Computed values

Li2SiSe3 in Cmc2_1, No. 36 | DFT (r2SCAN) | density 3.35 g/cm³ | energy above competing phases 9 meV/atom | cohesive energy 3.57 eV/atom
KLiS in P4/nmm | hybrid DFT (HSE06) | calculated least direct gap 4.30 eV
V2C in P-3m1 | DFT (r2SCAN) | bulk modulus 236 GPa
Y13Co2 in P-1, No. 2 | DFT (r2SCAN) | bulk modulus 39 GPa
SrFeSbO5 in Pbam, No. 55 | r2SCAN+U | formation energy -2.13 eV/atom
VTe3 in Cmcm, No. 63 | r2SCAN+rVV10 | net magnetic moment 0.00 μB/atom
Ca6NbO8 in Fm-3m, No. 225, (100)-oriented surface | DFT (r2SCAN) (remark: may be polar) | surface energy 0.81 J/m2
Ba3GdRu2O9 in P6_3/mmc, No. 194 | DFT (r2SCAN) | largest atomic moment 6.81 μB | magnetisation 0.00 T | lead of parallel spins over the best other order -27 meV per magnetic atom
TaNbO4 in P2_1, No. 4 | DFT (r2SCAN) | net magnetic moment 0.00 μB/atom
La4Zn2O in Pbam, No. 55 | DFT (r2SCAN) (remark: the magnetic order is undecided) | largest atomic moment 0.09 μB | magnetisation 0.00 T | size of the spin polarisation at Fermi level 5 % | lead of parallel spins over the best other order -13 meV per magnetic atom
elemental fluorine in Cmce, No. 64, (111)-oriented surface | r2SCAN+rVV10 | surface energy 0.10 J/m2
La2CuS4 in P2_1/c, No. 14 | hybrid DFT (HSE06) | calculated band gap 2.47 eV